* ordered NbS0.5TeSe0.5, ultrathin sheet: DFT (PBEsol) mixing energy relative to isostructural Nb2SSe3 and Nb2STe3 sheets -11.12 meV/atom
* HfMoN2 [P-6m2], (11-20) surface, 3.6 Å film: DFT-LDA theoretical E_gap 0.00 eV
* tetragonal TlAlF4 (thallium tetrafluoroaluminate) [P4/mmm, No. 123]: GW (G0W0 from PBE) theoretical E_gap 6.87 eV
* 3R-tungsten(IV) sulfide, ultrathin sheet, 5-layer stack: DFT (PBE) (remark: doubtful) CBM depth below vacuum 4.02 eV
* rhombohedral ordered AlP0.5As0.5 (11-20) surface [R3m, No. 160], film thickness 9.9 Å: DFT-LDA IP 5.57 eV
* monoclinic InScAl2O6 (0 1 0) surface [P21/c, No. 14], film thickness 5.1 Å: PBE0 theoretical direct band gap 4.508 eV
* rhombohedral ZnNi3O4 [R-3m, No. 166]: HSEsol (remark: doubtful: the step to a band edge, which was taken from another method's bands, may not hold here) theoretical widest gap in the density of states around EF 3.458 eV, theoretical HOMO-LUMO energy gap ΔEHL 3.458 eV
* rhombohedral CaGeSi (11-20) surface [R3m, No. 160], film thickness 9.8 Å: DFT (PBE) average nearest-neighbour interatomic distance 2.619 Å, extent of the slab's atomic coordinates along the surface normal 8.258 Å, min. internuclear distance 2.397 Å